At the LAK on r2SCAN geometries level, an O atom (bonded to 2 Ga and 1 Zn; 2.57 Å from the defect) at an O vacancy holding one H (charge -1; as H on metal; the missing O was bonded to 1 Ga and 2 Zn; nearest metals Ga at 1.8 Å, Zn at 2.1 Å, Zn at 2.6 Å, In at 2.9 Å and Ga at 3.1 Å) in low-density a-InGaZnO4 model with ρ = 5.53 g·cm⁻³ (remark: such values missed their lab check; a learned potential made the glass; the structure isn't a minimum in HSE06; it may ionize in a larger cell; metals trap two of the electrons, and in HSE06 such forms are almost never as stable as charge +1; includes a lasting rearrangement of the glass) shows a nuclear quadrupole coupling constant C_Q of ¹⁷O of 3.94 MHz.